First-principles data

## gas-phase reaction SnCl4(NH2Me) → SnCl4 + MeNH2
a collision-limit estimate on ωB97M-V//PBE0-D3(BJ) results
remark: not checked against measurements
log10(k∞,max/s⁻¹) at 200 °C: 9.2
log10(k∞,max/s⁻¹) at 300 °C: 10.7
log10(k∞,max/s⁻¹) at 400 °C: 11.7

## Ru(0001) with adsorbed B2H6 and no other surface species or termination layer, coverage 0.99 per nm², reacted: split into B2H5 (on Ru) and H (on Ru), 2 B-H bonds opened
r2SCAN+rVV10 results
remark: this method missed its lab check
ΔE_ads, reactive, from the gas phase (exothermic < 0): -3.62 eV

## (Ga, F)-codoped Hf0.5Zr0.5O2 in the antipolar Pbca structure (3.12% cation and 1.56% anion substitution, respectively), zero stress, one Zr16Hf15GaO63F special quasirandom structure (SQS)
r2SCAN+rVV10 results
cell volume normalized per cation site: 33.17 Å³

## N_O defect in a-In-Zn-O (In/Zn = 1/1), on O site, pre-defect bond distances to Zn/In/In = 1.96/2.02/2.14 Å, E_C − E_F = 0, w.r.t. ½N2 and ½O2
HISS results
remark: a learned potential made the glass; not checked against measurements, and a related check on crystals missed; one site in one model
formation energy at charge +1: 5.66 eV
formation energy at charge -1: 4.30 eV

## elementary step Si2H6* → SiH3SiH2* + H* on O-covered Mo(110) with 8.0 preadsorbed O atoms per nm², in-plane cell area 1.12 nm²
optB88-vdW//rev-vdW-DF2 results
remark: not checked against measurements; the layer rearranges into a higher form than its reference, and a lower one may exist; an adsorbate has partly split; an adsorbed state may be short-lived; it may split as it lands
reaction energy relative to isolated adsorbed species, without coadsorbate interactions: -0.28 eV

## initially clean InP(110) with 6.1 adsorbed HF molecules per nm², removal of one surface atom as InF3(g), surface area of 1.47 nm² per cell
rev-vdW-DF2//r2SCAN+rVV10 results
remark: not checked against measurements; an upper bound
lowest removal energy found among the sites, with any ligands supplied by the surface: 4.13 eV

## amorphous In-Ga-Zn oxide (In:Ga:Zn = 4:2:3), Ga atom (bonded to 4 O at 1.84 to 1.90 Å), defect-free, quenched sample 3
r2SCAN with semicore states results
remark: such values missed their lab check; a learned potential made the glass
⁷¹Ga quadrupolar coupling constant C_Q: -23.4 MHz

## gaseous CBr
PBE0-D3(BJ) results
μ: 1.54 D
energy of the highest occupied molecular orbital: -6.45 eV
calculated HOMO–LUMO gap: 2.97 eV
E_ZPVE: 4.4 kJ mol⁻¹
standard molar entropy S°_m(298 K): 233 J/(mol K)
strongest infrared absorption peak, harmonic wavenumber: 742 cm⁻¹